Calculated properties

## atomic Cl adsorbed on Ni/Si-terminated NiSi(111) precovered with 13.0 Si per nm², 1.16 nm² cell
rev-vdW-DF2 results
remark: this method missed its lab check on clean surfaces
adsorption energy (negative if bound): -3.64 eV
change in adsorption energy from the clean surface (positive if weaker): 0.19 eV

## HNEt2 adsorbed on bare α-Al2O3(0001), molecular adsorption, coverage 0.73 nm⁻²
HSE06-D3//r2SCAN+rVV10 results
adsorption energy (negative if bound): -2.40 eV